Calculated properties

Within DFT (r2SCAN), Nb₂W₂Mo₃ in C2/m is found to have a states at the Fermi level per eV per atom of its element (Nb 4d) of 0.38, a states at the Fermi level per eV per atom of its element (W 5d) of 0.34 and a states at the Fermi level per eV per atom of its element (Mo 4d) of 0.39. Within DFT (r2SCAN), Ti₂Co₂Pd in P4/mbm is found to have a states at the Fermi level per eV per atom of its element (Ti 3d) of 0.66, a states at the Fermi level per eV per atom of its element (Co 3d) of 0.30 and a states at the Fermi level per eV per atom of its element (Pd 4d) of 0.18. Within DFT (r2SCAN), ordered Hf₀.₂₅Zr₀.₇₅Fe₂ in R3m is found to have a states at the Fermi level per eV per atom of its element (Hf 5d) of 0.47, a states at the Fermi level per eV per atom of its element (Zr 4d) of 0.51 and a states at the Fermi level per eV per atom of its element (Fe 3d) of 0.41. Ca₃Ni₂In₇ in Cmmm was studied in DFT (r2SCAN), where its states at the Fermi level per eV per atom of its element (Ca 3d) equals 0.39, its states at the Fermi level per eV per atom of its element (Ni 3d) equals 0.35, its states at the Fermi level per eV per atom of its element (In 5s) equals 0.043 and its states at the Fermi level per eV per atom of its element (In 5p) equals 0.39.